Q: What does rev-vdW-DF2 give for the reaction CH3N(C)CH2CH2N* → CH3NCH2CH2N* + C* on Al/Ni-terminated NiAl(110) (remark: not checked against measurements)?
A: The surface reaction energy ΔE, each adsorbate in its own cell is 0.14 eV.